Simulation summary

Q: What does r2SCAN+rVV10 give for a-N5Si95 (2.297 g/cm3) (remark: a learned potential made the glass)?
A: The Young's modulus is 118 GPa, the mean bond length is 2.320 Å, the formation energy is 0.183 eV/atom and the pressure is -1.0 GPa.

Q: What does r2SCAN+rVV10 give for a-HfO2-Nb2O5-TiO2 (molar ratio 64.4:13:22.6) (remark: a learned potential made the glass)?
A: The density is 7.161 g/cm³, the Young's modulus is 125 GPa, the mean coordination of the cations is 6.15, the mean bond length is 2.050 Å and the formation energy is -3.42 eV/atom.

Task: estimate the r2SCAN with HSE06's shift result for a-Ge47Te29Si15S9 (remark: a learned potential made the glass).
Answer: refractive index at 1550 nm 4.118

Task: estimate the hybrid DFT (HSE06) result for a-MgO-Al2O3-Ta2O5-SiO2 (molar ratio 62.9:17.6:8.2:11.3) (remark: a learned potential made the glass).
Answer: theoretical gap with tail states 5.12 eV

Task: estimate the DFT (r2SCAN) result for a-TiO2-Ga2O3 (molar ratio 75:25) (remark: a learned potential made the glass).
Answer: static dielectric constant 22.3

Task: estimate the r2SCAN with HSE06's shift result for a-Si0.55Al0.32La0.13O1.12N0.44 (remark: a learned potential made the glass).
Answer: refractive index at 633 nm 1.787

Task: estimate the r2SCAN with HSE06's shift result for a-TiO2-ZrO2 (36 mol% ZrO2, balance TiO2) (remark: a learned potential made the glass).
Answer: theoretical Tauc gap 4.12 eV and refractive index at 633 nm 2.349

Task: estimate the r2SCAN+rVV10 result for a-La2O3-SrO (molar ratio 47.1:52.9) (remark: a learned potential made the glass).
Answer: density 5.469 g/cm³, Young's modulus 66.1 GPa, mean coordination of the cations 5.67, mean bond length 2.452 Å and formation energy -3.40 eV/atom

Q: What does r2SCAN with HSE06's shift give for amorphous Sb34Ge28Te38 (remark: a learned potential made the glass)?
A: The refractive index at 1550 nm is 5.272.

Task: estimate the r2SCAN+rVV10 result for a-HfO2-Al2O3-Nb2O5 (molar ratio 84.4:12.1:3.5) (remark: a learned potential made the glass).
Answer: density 8.205 g/cm³, Young's modulus 153 GPa, mean coordination of the cations 6.10, mean bond length 2.054 Å and formation energy -3.58 eV/atom

Task: estimate the r2SCAN with HSE06's shift result for a-Al2O3-HfO2 (molar ratio 63.9:36.1) (remark: a learned potential made the glass).
Answer: theoretical Tauc gap 5.88 eV and refractive index at 633 nm 1.789

Task: estimate the r2SCAN with HSE06's shift result for amorphous Si54B35La11 oxide (remark: a learned potential made the glass).
Answer: refractive index at 633 nm 1.534

Task: estimate the r2SCAN with HSE06's shift result for a-HfO2-La2O3-SiO2-ZrO2 (molar ratio 32.4:15.6:28.9:23.1) (remark: a learned potential made the glass).
Answer: theoretical Tauc gap 5.61 eV and refractive index at 633 nm 1.955

Task: estimate the r2SCAN with HSE06's shift result for a-Si0.4C0.29N0.11H0.2 (2.133 g/cm3) (remark: a learned potential made the glass; this method failed a lab check: refractive index).
Answer: refractive index at 633 nm 2.312

Q: What does r2SCAN with HSE06's shift give for amorphous Si39Sb19Se31Te11 (remark: a learned potential made the glass; this method failed a lab check: Tauc gap, between like materials)?
A: The theoretical Tauc gap is 1.15 eV.

Task: estimate the r2SCAN+rVV10 result for a-Te32Se24As22Sb22 (remark: a learned potential made the glass).
Answer: density 5.386 g/cm³, Young's modulus 20.5 GPa, mean coordination 2.54, mean bond length 2.677 Å and formation energy -0.0116 eV/atom